PdNi3GeSi3 (space group Pm), at 4 GPa by DFT-PBE -> D(E) averaged from about 0.2 eV below to about 0.2 eV above EF 0.324 states/eV per atom
Ag3Cu2NiSn2 (space group Amm2), -1.5% biaxial strain in the (010) plane by DFT-PBEsol -> cell length a 4.381 angstrom, length of lattice vector b 5.778 angstrom, length of lattice vector c 9.950 angstrom, mass density 9.847 g cm⁻³, mean nearest-neighbour distance 2.686 angstrom, minimum first-shell distance around Cu 2.620 angstrom
lithium borofluoride (space group Cmcm) by DFT-PBEsol -> mass density 2.357 g cm⁻³, mean nearest-neighbour distance 1.496 angstrom, cell length a 6.206 angstrom, length of lattice vector b 7.092 angstrom, length of lattice vector c 6.000 angstrom, average of the 8 shortest interatomic distances from the Li site 2.303 angstrom; vs observed: LiBF4 (P3121): density = 1.967 g/cm³
CsLuHf2O6 (space group Pmm2) by RPBE (remark: doubtful: it includes the strain energy of another functional's geometry) -> formation energy per atom -2.84 eV/atom
VTe2, sheet, +3% biaxial strain in its plane by DFT-PBEsol -> spin polarization around the Fermi energy -3.07 %, maximum spin magnetic moment on a single atom 0.853 μB, average in-plane stress (tensile positive) 1.775 N/m
YScGaN3 (space group P3m1), on the lattice of YScInN3 by DFT-r2SCAN -> hole effective mass mh* harmonically averaged over directions 0.645 m0
NiV2 (space group Fm-3m) by DFT-r2SCAN -> D(E) averaged from about 0.2 eV below to about 0.2 eV above EF 1.704 states/eV per atom, ⟨vF⟩ 2.498 10⁵ m/s
Be2Zn3S4Se (space group R3m), +0.8% uniaxial strain along [11-20] by DFT-PBEsol -> length of lattice vector c 45.31 angstrom, mass density 3.925 g cm⁻³, mean nearest-neighbour distance 2.197 angstrom, minimum first-shell distance around Be 2.081 angstrom, longest Be bond length in the first coordination shell 2.257 angstrom, ⟨ε⊥⟩ -0.212 %
magnesium monoxide (space group P42/mnm) by HSE06@PBE -> computed bandgap 4.94 eV; vs observed: MgO (Fm-3m): band gap = 7.8 eV (direct)
PbTi2HfO6 (space group P4/mmm) by DFT-PBEsol -> D(E) averaged from about 0.2 eV below to about 0.2 eV above EF 0.680 states/eV per atom, maximum spin magnetic moment on a single atom 0.012 μB
Si2CGe (space group Pmn21), biaxial ε∥ = -0.75%, (001) plane by TPSS -> D(E) averaged from about 0.2 eV below to about 0.2 eV above EF 0.128 states/eV per atom, strain-induced change in total energy 1.189 meV atom⁻¹, mean in-plane stress (negative in compression) -1.633 GPa
Fe2Co2N (space group P4/mmm), -1.6% biaxial strain in the (001) plane by DFT-PBE -> total magnetic moment per atom 1.57 Bohr magnetons per atom
cubic perovskite strontium titanium trioxide, ε_[001] = +0.5%, uniaxial by PET-OMat-S (machine-learned potential) -> strain-induced change in total energy 0.241 meV atom⁻¹, uniaxial stress σ (positive in tension) 1.271 GPa
Ga6AlSb7 (space group Imm2), at 1.5 GPa by DFT (LDA) (remark: doubtful) -> average electron effective mass 0.03 m0
FeCo2Pt4 (space group R-3m) by PET-OMat-S (machine-learned potential) -> volume 14.0 Å^3/atom
LaScSi2O7 (space group C2), +0.8% biaxial strain in the (010) plane by DFT-PBE -> computed bandgap 4.53 eV
Pb4IBr7 (space group Cm) by DFT-PBEsol -> hole effective mass mh* harmonically averaged over directions 0.959 m0
K2ZnMn2O6 (space group C2221) by PBE+U -> volume 16.6 Å^3/atom
Hg2Ge (space group I41/amd) by DFT-PBE -> D(E) averaged from about 0.2 eV below to about 0.2 eV above EF 0.450 states/eV per atom
tetragonal perovskite potassium metaniobate by r2SCAN+D3(BJ)-ATM (remark: doubtful) -> average electron effective mass 0.43 m0
Ge5SiN8 (space group Pm), uniaxial strain ∥ [001]: +2%, transverse dimensions constant by PBEsol+D3(BJ) -> computed lowest direct bandgap 1.916 eV
anti-CdCl2-type dicesium oxide (space group R-3m), at 6 GPa by DFT-PBEsol -> average electron effective mass 0.50 m0
face-centered cubic aluminium by DFT-PBEsol -> incompressibility 83 GPa; vs observed: bulk modulus = 76 GPa (fcc, 298 K, from elastic constants)
Zr3Ag (space group Pm-3m), biaxial ε∥ = -1.5%, (001) plane by AM05 -> D(E) averaged from about 0.2 eV below to about 0.2 eV above EF 1.294 states/eV per atom, ⟨vF⟩ 2.857 10⁵ m/s, strain-induced change in total energy 2.975 meV atom⁻¹, mean in-plane stress (negative in compression) -1.612 GPa